Computed values

At the HSE06 level, V_O with 2 added H near the a-ZrO2/a-Al2O3 interface (in the amorphous Al2O3, 0.1 Å away from interface 1) (remark: one site in one model; the passivant doesn't stay bonded at the defect; the defect moves or rebonds away from this site; a nearby site is lower; a lower state of another sort isn't counted; its depth differs with its charge; this method missed its lab check) shows an ε(+4/+2) − E_VBM, a-ZrO2 of 3.41 eV.